| Compound | System | Functional | Remark | Result |
|---|---|---|---|---|
| ligand redistribution Ti(C₂H₅)F₃(g) + Zn(C₂H₅)₂(g) → Ti(C₂H₅)₂F₂(g) + Zn(C₂H₅)F(g) | - | PW6B95-D3(BJ)//ωB97X-D3(BJ) | not checked against measurements | reaction enthalpy at 298 K 86.7 kJ/mol |
| gas-phase ligand exchange SiH(N(CH3)2)3 + Al(CH3)3 → SiH(CH3)(N(CH3)2)2 + Al(N(CH3)2)(CH3)2 | - | PW6B95-D3(BJ)//ωB97X-D3(BJ) | not checked against measurements | reaction enthalpy at 298 K -29.6 kJ/mol |
| the gas-phase ligand exchange W(CH3)6 + GeH4 → WH(CH3)5 + GeH3CH3 | - | r2SCAN-D4//ωB97X-D3(BJ) | not checked against measurements | reaction enthalpy at 298 K -30.9 kJ/mol |
| gas-phase protolysis MoHCp(CO)3 + HCOOH → Mo(HCOO)Cp(CO)3 + H2 | - | ωB97M-V//ωB97X-D3(BJ) | this method missed its lab check on transition metals' reaction enthalpies | reaction enthalpy at 298 K 12.8 kJ/mol; Gibbs energy of reaction at 100 °C and 1 bar 31.8 kJ/mol; Gibbs energy of reaction at 200 °C and 1 bar 36.8 kJ/mol; Gibbs energy of reaction at 300 °C and 1 bar 41.4 kJ/mol; Gibbs energy of reaction at 400 °C and 1 bar 45.8 kJ/mol |
| reaction of SiF₃OCH₃ with CH₃OH to form SiF₂(OCH₃)₂ and HF in the gas phase | - | r2SCAN-D4//ωB97X-D3(BJ) | - | reaction enthalpy at 298 K 33.4 kJ/mol |
| gas-phase silylation Co(tmeda)Cl2 + SiH2Cl2 → Co(SiHCl2)(tmeda)Cl + HCl | tmeda: tetramethylethylenediamine | ωB97M-V//ωB97X-D3(BJ) | not checked against measurements | reaction enthalpy at 298 K 113.0 kJ/mol; Gibbs energy of reaction at 100 °C and 1 bar 122.3 kJ/mol; Gibbs energy of reaction at 200 °C and 1 bar 125.5 kJ/mol; Gibbs energy of reaction at 300 °C and 1 bar 128.6 kJ/mol; Gibbs energy of reaction at 400 °C and 1 bar 131.8 kJ/mol |
| gas-phase ligand exchange Ir(EtCp)(CO)2 + AlH3 → IrH(CO)2 + AlH2(EtCp) | - | PW6B95-D3(BJ)//ωB97X-D3(BJ) | not checked against measurements | reaction enthalpy at 298 K 102.8 kJ/mol |
| gas-phase oxidative addition of Si₂H₆ to Ru(CH₂CHCH₂)₂ to form Ru(CH₂CHCH₂)₂(SiH₃)₂ | - | PW6B95-D3(BJ)//ωB97X-D3(BJ) | the same calculation in ωB97M-V missed its lab check on transition metals' reaction enthalpies | reaction enthalpy at 298 K -200.0 kJ/mol |
| gas-phase ligand exchange ScCp2Cl + GeH4 → ScHCp2 + GeH3Cl | - | ωB97M-V//ωB97X-D3(BJ) | not checked against measurements | reaction enthalpy at 298 K 147.6 kJ/mol; Gibbs energy of reaction at 100 °C and 1 bar 142.8 kJ/mol; Gibbs energy of reaction at 200 °C and 1 bar 141.2 kJ/mol; Gibbs energy of reaction at 300 °C and 1 bar 139.6 kJ/mol; Gibbs energy of reaction at 400 °C and 1 bar 137.9 kJ/mol |
| reaction of ReCl₅ with CH₃OH to form Re(CH₃O)Cl₄ and HCl in the gas phase | - | r2SCAN-D4//ωB97X-D3(BJ) | the same calculation in ωB97M-V missed its lab check on transition metals' reaction enthalpies; strong spin-orbit coupling is left out | reaction enthalpy at 298 K -29.4 kJ/mol |
| reaction of SiBr₂(OCH₃)₂ with CH₃OH to form SiBr(OCH₃)₃ and HBr in the gas phase | - | PBE0-D3(BJ)//ωB97X-D3(BJ) | - | reaction enthalpy at 298 K -21.9 kJ/mol |
| ligand redistribution WCl₅(g) + Ga(CH₃)₃(g) → W(CH₃)Cl₄(g) + Ga(CH₃)₂Cl(g) | - | PW6B95-D3(BJ)//ωB97X-D3(BJ) | not checked against measurements; strong spin-orbit coupling is left out | reaction enthalpy at 298 K -57.2 kJ/mol |